Simulation summary

- WIn2O4 [P-3m1], O 1s core level: r²SCAN+U binding energy from the valence band top 529.66 eV
- orthorhombic TiGd2O5, Ti 2p3/2 core level: HSE06 binding energy from the valence band top 454.81 eV